At the LDA level, anhydrite (CaSO4) in Cmcm, No. 63 (remark: doubtful) shows a hole effective mass (harmonic mean over directions) of 3.540 m_0. At the PBEsol level, LaLuAl2O6 in P4/mmm, No. 123 (pressure: 1.5 GPa) (remark: doubtful) shows a hole effective mass (harmonic mean over directions) of 1.351 m_0. At the PW91 level, HfTi3O8 in Cm (remark: doubtful) shows a hole effective mass (harmonic mean over directions) of 4.553 m_0. According to PBEsol, α-CdIn2Se4 has a hole effective mass (harmonic mean over directions) of 0.743 m_0. At the LDA level, Al4PAs2Sb in P3m1 shows a hole effective mass (harmonic mean over directions) of 0.276 m_0. According to AM05, Al3PAs2 in P3m1, No. 156 has a hole effective mass (harmonic mean over directions) of 0.312 m_0. According to PBEsol, KLaHf2O6 in P4/mmm, No. 123 (remark: doubtful) has a hole effective mass (harmonic mean over directions) of 1.562 m_0. At the PBE level, KCaCO3F in P-6m2, No. 187 (remark: doubtful) shows a hole effective mass (harmonic mean over directions) of 1.593 m_0. At the PBE level, ZrSi2O6 in C222, No. 21 (remark: doubtful) shows a hole effective mass (harmonic mean over directions) of 1.921 m_0. At the PBE level, a 2D sheet of Bi2S3 (uniaxial strain εxx = +1.5%, x ∥ shortest lattice vector) (remark: doubtful) shows a hole effective mass (harmonic mean over directions) of 1.186 m_0. At the r2SCAN level, Ba4Zr3SnO12 in P4/mmm, No. 123 ((001) in-plane biaxial strain of -2%) shows a hole effective mass (harmonic mean over directions) of 1.642 m_0, a total energy per atom referenced to zero strain of 13.59 meV/atom and an average in-plane normal stress (+ tensile, − compressive) of -7.739 GPa. At the PBE level, Cs2KScI6 in Fm-3m, No. 225 (remark: doubtful) shows a hole effective mass (harmonic mean over directions) of 1.299 m_0. At the PBEsol level, Li4NaF5 in I4/mmm (+2.25% shear strain between [001] and [100]) (remark: doubtful) shows a hole effective mass (harmonic mean over directions) of 2.226 m_0. According to LDA, ordered YIn0.5Ga0.5O3 in P-6m2, No. 187 (pressure: 6 GPa) has a hole effective mass (harmonic mean over directions) of 1.095 m_0. According to PBEsol, In2Ga5P7 in R3m, No. 160 (+4.5% strain along the [1-100] axis, no transverse cell relaxation) has a hole effective mass (harmonic mean over directions) of 0.187 m_0, a total energy per atom referenced to zero strain of 17.85 meV/atom and a σ_uniaxial (tensile > 0) of 5.822 GPa. At the r2SCAN level, ordered W0.25Mo0.75S2 in P-6m2, No. 187 (uniaxial strain ∥ [11-20]: -1.5%) shows a hole effective mass (harmonic mean over directions) of 0.709 m_0. At the PBE+D3 level, ordered Al0.75In0.25Sb0.5As0.5 in Pmm2, No. 25 shows a hole effective mass (harmonic mean over directions) of 0.123 m_0, a GH of 31.26 GPa, a Hill Young's modulus EH of 79.02 GPa, a Poisson's ratio (Hill) of 0.264 and a HV (empirical estimate) of 4.720 GPa. According to PBE, Li6PAs in P-6m2 (+4.5% biaxial strain in the (10-10) plane, other dimensions held) has a hole effective mass (harmonic mean over directions) of 0.444 m_0, a total energy per atom referenced to zero strain of 17.10 meV/atom and an average in-plane normal stress (+ tensile, − compressive) of 3.553 GPa. At the LDA level, ScInN2 in P3m1 (remark: doubtful) shows a hole effective mass (harmonic mean over directions) of 0.629 m_0. According to MS2, tetragonal BaTiO3 (remark: doubtful) has a hole effective mass (harmonic mean over directions) of 1.232 m_0. At the LDA level, Ga2AlN3 in P3m1 (+3% uniaxial strain along [11-20], other dimensions held) shows a hole effective mass (harmonic mean over directions) of 0.491 m_0, a total energy per atom referenced to zero strain of 11.29 meV/atom and a σ_uniaxial (tensile > 0) of 11.09 GPa. According to PBEsol, ScCu2GaO4 in P312 (-1.5% biaxial strain in the (0001) plane) has a hole effective mass (harmonic mean over directions) of 3.147 m_0, a total energy per atom referenced to zero strain of 4.471 meV/atom and an average in-plane normal stress (+ tensile, − compressive) of -3.797 GPa. At the PBEsol level, CsKAgInCl6 in P4/nmm (remark: doubtful) shows a hole effective mass (harmonic mean over directions) of 0.646 m_0. According to PBE, a 2D sheet of AgP2BiSe6 (biaxially strained in plane by +3%) has a hole effective mass (harmonic mean over directions) of 0.708 m_0, a total energy per atom referenced to zero strain of 9.236 meV/atom and an avg. in-plane σ2D (tension > 0) of 1.254 N/m. At the GLLB-SC level, ordered Ga0.75Al0.25P0.75As0.25 in Cm, No. 8 shows a hole effective mass (harmonic mean over directions) of 0.241 m_0. At the PW91 level, Na3SbO4 in P-43n, No. 218 shows a hole effective mass (harmonic mean over directions) of 3.275 m_0. At the PBE level, Cs2O in R-3m, No. 166 shows a hole effective mass (harmonic mean over directions) of 3.761 m_0. According to r2SCAN, InAlO3 in P63/mmc, No. 194 (biaxially strained by +2% in the (10-10) plane, cell otherwise fixed) (remark: doubtful) has a hole effective mass (harmonic mean over directions) of 1.513 m_0. According to rev-vdW-DF2, Li5PS4Cl2 in Amm2 has a hole effective mass (harmonic mean over directions) of 1.395 m_0. According to LAK, AlB7N8 in Imm2, No. 44 (remark: doubtful) has a hole effective mass (harmonic mean over directions) of 1.281 m_0. According to PBE, ordered PbHf0.5Ti0.5O3 in P4mm, No. 99 has a hole effective mass (harmonic mean over directions) of 0.564 m_0, a GH of 40.55 GPa, a Hill Young's modulus EH of 105.8 GPa, a single-crystal elastic constant C11 of 235.6 GPa and a single-crystal elastic constant C12 of 69.38 GPa. According to PBEsol, SrGa2Se4 in Cccm (+2.4% biaxial strain in the (010) plane, other dimensions held) has a hole effective mass (harmonic mean over directions) of 0.670 m_0, a total energy per atom referenced to zero strain of 7.481 meV/atom and an average in-plane normal stress (+ tensile, − compressive) of 1.931 GPa.